First-principles data

* NaTl2ScBr6 in Fm-3m: r²SCAN electron band mass 3.08 m0
* LaThP2 in P4/mmm: GGA-PBEsol net spin moment 0.00 μB per atom
* Hg3(SO4)S2 in R3m: HSE calculated minimum direct band gap 3.62 eV
* Na2ScInO4 in R-3m, temperature: 300: Boltzmann equation in PET-MAD (on a structure that the potential relaxed and DFT didn't) average κ_L at 300 K (MLIP, BTE) 8.30 W/(m K), MLIP-BTE lattice thermal conductivity κ_L in the best-conducting direction at 300 K 11.10 W/(m K), smallest principal value of the MLIP-based BTE lattice thermal conductivity tensor at 300 K 2.70 W/(m K), anisotropy factor κ_lat(max)/κ_lat(min) at T = 300 K from the BTE with MLIP force constants 4.17, Tr(κ_L)/3 of the isotope-pure crystal at 300 K from the phonon Boltzmann equation with an ML interatomic potential 8.30 W/(m K), mean relative phonon linewidth at 300 K (BTE, machine-learning potential) 2.2 %
* Sc7Ru6N2 in I4/mmm: r²SCAN+rVV10 atomic volume 14.8 Å^3/atom
* LiNiCuSi in F-43m: r²SCAN minimum over directions of the r2SCAN phonon-limited resistivity ρ at 300 K 6.20 micro-ohm cm, resistivity anisotropy ρ_max/ρ_min (r2SCAN) 1, ρ_ph(77 K) from Ziman's formula with r2SCAN 0.84 micro-ohm cm, temperature coefficient of the phonon-limited resistivity at 300 K 0.38 % per K, Drude mean free time of electrons at 300 K from the r2SCAN functional 13.7 fs, Drude plasma frequency calculated with r2SCAN 7.60 eV
* wollastonite (calcium metasilicate) in P-1: r²SCAN high-frequency dielectric constant ε_∞ 2.71, minimum optical vibrational frequency 81 cm^-1, highest optical phonon frequency for q → 0 including the nonanalytic term 1135 cm^-1, polar coupling factor 1/ε(∞) − 1/ε(0) 0.227
* Tl2SnF6 in P-3m1: GGA-PBEsol net spin moment 0.00 μB per atom
* CsHBr2 in Immm: evGW0 from r²SCAN smallest direct gap from eigenvalue self-consistent GW0 7.57 eV
* Cs2SiCl6 in Fm-3m: r²SCAN net spin moment 0.00 μB per atom
* LiSi6As3 in Cmc2_1, temperature: 300, grain: 50: r²SCAN lattice contribution to the c-axis thermal conductivity at 300 K from Boltzmann transport theory at the r2SCAN level 14.81 W/(m K), fraction of bulk lattice thermal conductivity retained at a grain size of 50 nm at 300 K (r2SCAN) 33 %
* BaBeAlI7 in P1: r²SCAN+rVV10 ΔE vs. competing phases 42 meV/atom
* Li5SrIr2 in P4/mmm: r²SCAN maximum phonon frequency ω_max at the Gamma point (no NAC) 410 cm^-1, minimum optical vibrational frequency -21 cm^-1
* SrAs in P-62m: r²SCAN+rVV10 with independent particles and r²SCAN+rVV10's gap, where absorption reaches 1 per μm (remark: by direct transitions alone, 1.27 eV above the indirect gap) absorption onset (α = 1 μm⁻¹) 1.58 eV
* AcThSnI in R3m: r²SCAN atomic volume 36.5 Å^3/atom
* Sn2I3Br in P21/m: r²SCAN+rVV10 formation energy from the elements -0.58 eV/atom